{"formula": "AgO6V2", "sg": "P-1, No. 2", "xc": "PBEsol", "largest on-site spin moment [μB]": 0.421}
{"formula": "NOSc2", "sg": "C2/c, No. 15", "case": "(001) slab, 4.4 Å film", "xc": "HSE06", "computed band-gap energy [eV]": 0.00}
{"formula": "C2NTi3", "sg": "C2/m, No. 12", "case": "Hf_Ti defect (site 2 of 2), 1 in 15", "xc": "AM05", "remark": "doubtful: it includes the strain energy of another functional's geometry", "ΔE_sub [eV]": 0.27}
{"formula": "CdMgSSe", "sg": "Pm, No. 6", "xc": "r²SCAN", "electron band mass [m0]": 0.20}
{"formula": "Ag9Ga2Sn", "sg": "P4/mmm", "case": "neutral Ga vacancy, 24-atom cell, from the pure elements", "xc": "PET-OMAD-S (machine-learned potential)", "formation energy E_f [eV]": 0.95}
{"formula": "B1 CHf", "case": "Cd_Hf defect, 1 in 16", "xc": "HSE06", "mean density of states in a window of roughly ±0.4 eV centred on E_F [states/eV per atom]": 0.166}
{"formula": "Cs2I4InRb", "sg": "P2/m, No. 10", "case": "Te_I defect (next to 3 Cs, 1 In and 2 Rb), 1 in 16", "xc": "r2SCAN+rVV10", "net spin magnetisation per cell [μB]": 1, "largest on-site spin moment [μB]": 0.251}
{"formula": "GeHfO8Sn2", "sg": "P-4m2, No. 115", "xc": "r²SCAN", "computed largest eigenvalue gap in the neighborhood of the Fermi level [eV]": 2.193, "computed HOMO-LUMO energy gap ΔE_HL [eV]": 2.193}